{"formula": "Si(111), each top Si atom capped by one F, after adsorption of 1.7 F nm⁻²", "case": "cell area 1.15 nm²", "xc": "HSE06//r²SCAN+rVV10", "remark": "a rebuilt layer, which a real surface needn't reach; r2SCAN+rVV10 missed its lab check on level shifts", "highest occupied level of the slab's upper half (relative to vacuum) [eV]": -7.12, "lowest unoccupied level of the slab's upper half (relative to vacuum) [eV]": -5.45}
{"formula": "Ta2N", "sg": "P-31m", "case": "interstitial He, another low site, He next to 4 Ta and 1 N, 1.72 Å from the nearest ideal Ta site", "xc": "PBEsol on rescaled r²SCAN geometries", "remark": "not checked against measurements", "relative energy (above r2SCAN's most stable site, which has He next to 3 Ta and 3 N; without zero-point energy) [eV]": -0.04}
{"formula": "hydroxylated hexagonal La2O3(0001), with 10.0 OH per nm²", "case": "C atom (bonded to O and 2 C) of intact adsorbed hexafluoroacetylacetone (enol), coverage 0.83 per nm²", "xc": "r²SCAN ΔSCF on r²SCAN+rVV10 geometries", "remark": "not checked against measurements; one of several forms of this termination; the surface is metastable, as it has a lower form; a bond of the surface opens", "initial-state part of the C 1s shift (relative to C bonded to O and 2 C in gaseous Hhfac, 1.31, 1.36 and 1.52 Å from its heavy neighbours) [eV]": -2.98}
{"formula": "gaseous Zr(iPr)(OMe)3", "case": "name: isopropyltrimethoxozirconium", "xc": "G0W0@ωB97X-D3(BJ)//ωB97X-D3(BJ)", "remark": "not checked against measurements", "binding energy of occupied level 1 (counted from the highest, with levels of like energy grouped) [eV]": 8.1, "binding energy of occupied level 2 (counted from the highest, with levels of like energy grouped) [eV]": 10.1, "binding energy of occupied level 3 (counted from the highest, with levels of like energy grouped) [eV]": 10.5, "binding energy of occupied level 4 (counted from the highest, with levels of like energy grouped) [eV]": 11.0, "binding energy of occupied level 5 (counted from the highest, with levels of like energy grouped) [eV]": 11.6, "binding energy of occupied level 6 (counted from the highest, with levels of like energy grouped) [eV]": 11.6}